Q: What does rVV10 give for MgHf4InN2 in #187?
A: The electronic density of states near the Fermi level (within about 0.2 eV) is 0.420 states/eV per atom.

Q: What does r2SCAN give for ScPdSn in #186 (remark: doubtful)?
A: The electronic density of states near the Fermi level (within about 0.2 eV) is 0.729 states/eV per atom.